| Crystal | Space group | System | Theory | Remark | Result |
|---|---|---|---|---|---|
| an extra In atom in amorphous Ni55W45 | - | relaxed from the largest voids, mean over sites | PBEsol on r2SCAN geometries | the same calculation in r2SCAN missed its lab check; a learned potential made the glass; other atoms move most in some hops; some hops end in hardly any well; single hops understate the barrier to diffusion | lowest single-hop migration barrier 2.29 eV |
| monoclinic zirconium oxide | P21/c | Sc atom occupying a Zr lattice site (ScZr), most favourable atomic arrangement for each defect charge | HSE | not checked against measurements | lowest principal value of the force dipole tensor at defect charge q = -1, Fermi level at the top of the valence band (positive when it dilates the crystal) -2.5 eV; intermediate principal double-force moment of the defect (elastic dipole, positive = expansive), charge -1, Fermi level at the top of the valence band -1.4 eV; largest principal value of the elastic dipole tensor in charge state -1 with the Fermi level at the VBM (positive for lattice expansion) 2.6 eV |
| O vacancy with added N near the amorphous HfO2/amorphous InGaZn4O7 interface | - | 0.2 Å from interface 1 on the amorphous HfO2 side | r²SCAN | one site in one model; one charge is only metastable; includes a wider rearrangement of the stack; the same calculation in HSE06 missed its lab check | defect level (+2/+1) above E_V of a-InGaZn4O7 1.49 eV; defect level (+1/0) above E_V of a-InGaZn4O7 2.36 eV; defect level (+1/-1) above E_V of a-InGaZn4O7 1.70 eV |
| SiHCl3(ads) → SiCl3(ads) + H(ads) on Si-terminated Mo3Si(110), N(CH3)2-precovered at 3.7 nm⁻² | - | periodic surface cell of 1.35 square nanometres | harmonic transition-state theory on RPBE//rev-vdW-DF2 | the layer rearranges into a higher form than its reference, and a lower one may exist; the search may have missed a lower arrangement of the layer; may be too fast, as any rise to the separated fragments isn't counted; the reactant is unbound in this method, so this means little | decadic logarithm of the forward rate coefficient in s⁻¹ at 200 °C -1.1; decadic logarithm of the forward rate coefficient in s⁻¹ at 300 °C 1.1; decadic logarithm of the forward rate coefficient in s⁻¹ at 400 °C 2.7 |
| sinoite (disilicon dinitride oxide) | - | N vacancy (VN), defect charge of +3 | r²SCAN | such values missed their lab check; metastable, as the same atoms form a lower defect; a lower, rearranged state exists; the frozen core may make Si's shifts 10 to 20% too large | initial-state Si 2p BE shift vs. pristine bulk (one atom, 2.2 Å from defect center) 2.93 eV; Si 2p binding-energy shift from the defect-free crystal in the initial-state approximation (average of 2 atoms 2.7 Å from the defect center) 2.58 eV; initial-state Si 2p BE shift vs. pristine bulk (one atom, 3.2 Å from defect center) 1.53 eV; initial-state Si 2p BE shift vs. pristine bulk (one atom, 3.3 Å from defect center) 1.81 eV; initial-state Si 2p BE shift vs. pristine bulk (one atom, 3.5 Å from defect center) 1.86 eV |
| amorphous GaZnO_x (Ga/Zn = 1/1) | - | O atom (neighbours Ga at 1.86 Å (which has 4 O), Ga at 1.87 Å (4 O), Zn at 1.99 Å (4 O)), no defects, quench no. 8, restructured to lower energy, spectral broadening 1 eV, energy calibration based on the experimental peak position of ZnO | LAK with a full core hole on r2SCAN geometries | such values missed their lab check; a learned potential made the glass | O K-edge onset energy (σ = 0.25 Mb) 532.63 eV; O K-edge XAS centroid (528–548 eV) 538.76 eV; E_peak (O K-edge XAS, peak 1 of 3) 534.1 eV; O K-edge XAS peak position (peak 2 of 3) 537.0 eV; O K-edge XANES peak position (peak 3 of 3) 546.9 eV |
| the gas-phase protolysis TaBr4Cl + HCl → TaBr3Cl2 + HBr | - | - | ωB97X-D3(BJ) | - | S(products) − S(reactants) at 298 K and 1 bar -3.0 J/(mol K); zero-point energy correction to the reaction enthalpy -0.6 kJ/mol |
| θ-aluminium oxide | C2/m | pair made of a Ga atom occupying an Al lattice site and a Mg atom occupying an Al lattice site (GaAl–MgAl), charge +1, spin 1, on the Al site with 4 O at a mean 1.77 Å and the Al site with 6 O at a mean 1.93 Å, about C1 symmetry, nucleus: Mg with 6 O at 1.94 to 2.12 Å, part of the defect, 2.12 Å from the atom with the most spin | PBEsol on HSE06 geometries | the isotropic part lacks core polarization | A_iso(²⁵Mg) 1.34 MHz; ²⁵Mg axial hyperfine parameter b (A∥ = a + 2b) 0.05 MHz |